## magnesite (magnesium carbonate) [R-3c]
vdW-DF3-opt2 results
calculated smallest direct gap: 5.688 eV

## tetragonal lead titanium oxide [P4mm], ε_biax = +1% in the (110) plane
evGW0@r²SCAN results
calculated smallest direct gap: 4.356 eV

## GeBi2Se4 [R-3m], at 0.5 GPa
rVV10 results
calculated smallest direct gap: 0.273 eV

## SnAg2CdTe4 [I-42m], same cell size and shape as CuAg2SnTe4
HSE results
calculated smallest direct gap: 0.734 eV

## ZnTiO3 (zinc metatitanate) [Cmc2_1], ε = +3% along [010], all other strain components zero
HSE results
calculated smallest direct gap: 4.071 eV
experimental value: unstrained ZnTiO3 (R-3): band gap = 3.1 eV

## Al2CaTe4 [P4/nbm]
LDA results
calculated smallest direct gap: 1.294 eV

## Tl4NaBr3I2 [C2/m]
r²SCAN results
calculated smallest direct gap: 3.066 eV

## SnTiZrS6 [P3m1]
GW (G0W0 from HSE06) results
calculated smallest direct gap: 1.802 eV

## CaRbCsH4 [I4mm], +3% shear deformation between [100] and [001]
GGA-PBEsol results
calculated smallest direct gap: 2.893 eV

## Sr3SSe2 [P-3m1]
r²SCANh results
calculated smallest direct gap: 3.809 eV

## B2AsSb [R3m], same cell size and shape as B2PSb
r²SCAN+rVV10 results
calculated smallest direct gap: 1.572 eV

## ordered Ga0.5Al0.5N [R3m]
SCAN+rVV10 results
calculated smallest direct gap: 3.003 eV

## beta-strontium cyanamide
HSE results
calculated smallest direct gap: 5.389 eV

## GaLiSSe [I2_12_12_1]
HISS results
calculated smallest direct gap: 4.269 eV
hole mass (harmonic mean over directions): 0.562 m_e

## rhombohedral indium sesquioxide, ε_biax = +1.5% in the (11-20) plane
HLE16 results
calculated smallest direct gap: 2.179 eV
experimental value: unstrained In2O3 (cubic, Ia-3): band gap = 2.8 eV

## MgHg7SSe7 [P3m1], on the lattice of MgCd7SSe7
HSEsol+SOC results
remark: doubtful: the gap is so narrow that the bands may be crossed or inverted
calculated smallest direct gap: 0.075 eV

## YSH [P63/mmc], on the lattice of CeSH
WC results
calculated smallest direct gap: 1.625 eV

## ordered Sn0.125Si0.875 [P-4m2]
r²SCAN results
calculated smallest direct gap: 0.521 eV

## ordered Na0.5Li0.5BeSb [P-3m1], ε = +3.6% along [11-20], all other strain components zero
evGW0@r²SCAN results
calculated smallest direct gap: 1.965 eV

## Al2GaAs3 [P31m], same cell size and shape as GaAl2P3
TPSS results
calculated smallest direct gap: 1.757 eV

## Ga2BaB2O7 [R32]
DD-RSH-CAM results
calculated smallest direct gap: 8.494 eV

## KAuF6 (potassium hexafluoroaurate) [R-3]
RS-DDH results
calculated smallest direct gap: 6.568 eV

## ordered Ba0.5Ca0.5Te [R3m]
TASK results
calculated smallest direct gap: 3.381 eV

## PtHfS2Se2 [C2/m]
HSE results
calculated smallest direct gap: 1.242 eV